Computed values

Task: estimate the r2SCAN+rVV10 result for a neutral Ni vacancy (site 1 of 4) in Sc3Ni7P4 (C2/m) (28-atom cell).
Answer: average DOS within approximately ±0.4 eV of the Fermi level 0.573 states/eV per atom

Q: What does DFT-PBEsol give for monoclinic Ge4Si11C (Pm)?
A: The average DOS within approximately ±0.4 eV of the Fermi level is 0.090 states/eV per atom.

Task: estimate the DFT-r2SCAN result for a neutral Rh vacancy in RhCoNiAl (I-4m2) (32-atom cell).
Answer: average DOS within approximately ±0.4 eV of the Fermi level 0.700 states/eV per atom, DOS spin polarization near E_F -52.40 %, total magnetization of the cell 20.75 Bohr magnetons and largest on-site spin moment 1.907 Bohr magnetons

Q: What does r2SCAN+rVV10 give for a neutral chromium-site vacancy (VCr) in tetragonal Ti2CrRh (P4/mmm) (32 atoms per supercell)?
A: The average DOS within approximately ±0.4 eV of the Fermi level is 0.866 states/eV per atom.

Task: estimate the DFT-PBEsol result for a neutral strontium self-interstitial (Sr(i)) in monoclinic Sr6AuN (C2/m) (32 atoms per supercell).
Answer: average DOS within approximately ±0.4 eV of the Fermi level 0.808 states/eV per atom

Q: What does DFT-HSE06 give for a substitutional zirconium impurity at the titanium site (ZrTi) in orthorhombic TiRh5 (Cmmm) (site fraction 1/6)?
A: The average DOS within approximately ±0.4 eV of the Fermi level is 0.694 states/eV per atom.

Task: estimate the DFT (LDA) result for Ruddlesden–Popper Sr3V2O7.
Answer: average DOS within approximately ±0.4 eV of the Fermi level 0.317 states/eV per atom

Task: estimate the optB88-vdW result for a substitutional platinum impurity at the aluminum site (PtAl) in H-phase Ti2AlN (doped with 25% platinum).
Answer: average DOS within approximately ±0.4 eV of the Fermi level 0.523 states/eV per atom

Q: What does DFT (LDA) give for tetragonal CaZn4Ge3 (P4/mmm)?
A: The average DOS within approximately ±0.4 eV of the Fermi level is 0.210 states/eV per atom.

Q: What does DFT-HSE06 give for a neutral Fe vacancy in FePt3 (P63/mmc) (24-atom cell)?
A: The average DOS within approximately ±0.4 eV of the Fermi level is 0.475 states/eV per atom, the DOS spin polarization near E_F is -17.81 %, the total magnetization of the cell is 27.12 Bohr magnetons and the largest on-site spin moment is 3.771 Bohr magnetons.

Q: What does HSE12s give for a neutral S vacancy (next to 1 Ta and 2 W) in a sheet of TaW2SnS8 (36-atom cell)?
A: The average DOS within approximately ±0.4 eV of the Fermi level is 0.271 states/eV per atom.

Task: estimate the DFT (LDA) result for a neutral silicon-on-zinc antisite (SiZn) in tetragonal CaAgZnSi2 (I-4m2) (25 atoms per supercell).
Answer: average DOS within approximately ±0.4 eV of the Fermi level 0.227 states/eV per atom

Q: What does DFT-PBEsol give for a substitutional rhodium impurity at the aluminum site (RhAl) in NiAs-type AlP (P63/mmc) (site fraction 1/24)?
A: The average DOS within approximately ±0.4 eV of the Fermi level is 0.183 states/eV per atom.

Task: estimate the DFT (LDA) result for YNiAl3 (Pnma).
Answer: average DOS within approximately ±0.4 eV of the Fermi level 0.453 states/eV per atom

Task: estimate the DFT-HSE06 result for a neutral Cu interstitial in CuMn5S8 (F-43m) (28-atom cell).
Answer: average DOS within approximately ±0.4 eV of the Fermi level 0.243 states/eV per atom, DOS spin polarization near E_F 98.11 %, total magnetization of the cell 21 Bohr magnetons and largest on-site spin moment 3.899 Bohr magnetons

Task: estimate the DFT-PBEsol result for monoclinic Sc5ZrN6 (C2/m).
Answer: average DOS within approximately ±0.4 eV of the Fermi level 0.124 states/eV per atom, modulus of rigidity (Hill average) 172.1 GPa, Young's modulus (Voigt–Reuss–Hill average) 410.6 GPa, polycrystalline Poisson's ratio ν (Hill average) 0.193, polycrystalline P-wave velocity 9.580 km/s and v_t (polycrystal) 5.907 km/s

Task: estimate the DFT-r2SCAN result for trigonal TiTa5Al2C4 (P3m1).
Answer: average DOS within approximately ±0.4 eV of the Fermi level 0.271 states/eV per atom

Q: What does optPBE-vdW give for a neutral Sn vacancy in Pd9AgSn2 (P4/mmm) (24-atom cell)?
A: The average DOS within approximately ±0.4 eV of the Fermi level is 0.904 states/eV per atom.

Q: What does DFT-HSE06 give for tetragonal Ag2ZnAsS4 (I-4)?
A: The average DOS within approximately ±0.4 eV of the Fermi level is 0.276 states/eV per atom.

Q: What does optB86b-vdW give for Ge substituting for C (next to 1 Ti and 3 W) in WTiSiC3 (P3m1) (1 in 12)?
A: The average DOS within approximately ±0.4 eV of the Fermi level is 0.339 states/eV per atom.

Q: What does DFT-r2SCAN give for a substitutional hafnium impurity at the tantalum site (HfTa) (site 3 of 3) in trigonal Ta5Mo4 (P-3m1) (site fraction 1/20)?
A: The average DOS within approximately ±0.4 eV of the Fermi level is 0.814 states/eV per atom.

Task: estimate the HSE12s result for monoclinic Sr2Cu7AgAs4 (Cc) (pair in the far arrangement).
Answer: average DOS within approximately ±0.4 eV of the Fermi level 0.141 states/eV per atom

Task: estimate the DFT-PBEsol result for a substitutional copper impurity at the nickel site (CuNi) in rhombohedral IrNi (R-3m) (site fraction 1/16).
Answer: average DOS within approximately ±0.4 eV of the Fermi level 1.494 states/eV per atom

Task: estimate the mBEEF result for a substitutional tungsten impurity at the molybdenum site (WMo) in hexagonal MoRu5 (P-6m2) (doped with 25% tungsten).
Answer: average DOS within approximately ±0.4 eV of the Fermi level 0.870 states/eV per atom